First-principles data

[DFT-r2SCAN] ZnAu8Ge2 [C2/m]: mean Bader charge on gold atoms = -0.23 e, mean Bader charge on zinc atoms = 0.69 e, mean Bader charge on germanium atoms = 0.57 e
[DFT-r2SCAN] RuV2Ta3 [P4/mmm]: mean Bader charge on tantalum atoms = 0.22 e, mean Bader charge on vanadium atoms = 0.31 e, mean Bader charge on ruthenium atoms = -1.29 e
[DFT-r2SCAN] Hf2MnIr [P4/mmm]: mean Bader charge on hafnium atoms = 1.46 e, mean Bader charge on manganese atoms = -1.09 e, mean Bader charge on iridium atoms = -1.83 e
[r²SCAN+rVV10] ordered Na0.5Li0.5Te0.5Se1.5 [P21/m]: mean Bader charge on sodium atoms = 0.85 e, mean Bader charge on lithium atoms = 0.88 e, mean Bader charge on tellurium atoms = 0.94 e, mean Bader charge on selenium atoms = -0.89 e
[DFT-r2SCAN] lacroixite (NaAlPO4F): mean Bader charge on sodium atoms = 0.89 e, mean Bader charge on aluminum atoms = 2.63 e, mean Bader charge on phosphorus atoms = 3.90 e, mean Bader charge on oxygen atoms = -1.63 e, mean Bader charge on fluorine atoms = -0.91 e
[DFT-r2SCAN] V5Rh6Ga [Immm]: mean Bader charge on vanadium atoms = 1.08 e, mean Bader charge on rhodium atoms = -0.98 e, mean Bader charge on gallium atoms = 0.46 e
[DFT-r2SCAN] ordered Sr0.5Ca0.5Al [Amm2]: mean Bader charge on strontium atoms = 1.29 e, mean Bader charge on calcium atoms = 1.33 e, mean Bader charge on aluminum atoms = -1.31 e
[DFT-r2SCAN] NaOsO3 [Pnma]: mean Bader charge on sodium atoms = 0.89 e, mean Bader charge on osmium atoms = 2.39 e, mean Bader charge on oxygen atoms = -1.09 e
[DFT-r2SCAN] W4Mn3 [P6/mmm]: mean Bader charge on tungsten atoms = -0.01 e, mean Bader charge on manganese atoms = 0.01 e
[r²SCAN+rVV10] SiCl2 [Pnma]: mean Bader charge on silicon atoms = 1.51 e, mean Bader charge on chlorine atoms = -0.75 e
[r²SCAN+rVV10] C8H21Cl2NOPdS2 [P-1]: mean Bader charge on chlorine atoms = -0.67 e
[DFT-r2SCAN] PtRuNiNb [Pmmm]: mean Bader charge on niobium atoms = 1.47 e, mean Bader charge on nickel atoms = -0.06 e, mean Bader charge on ruthenium atoms = -0.38 e, mean Bader charge on platinum atoms = -1.03 e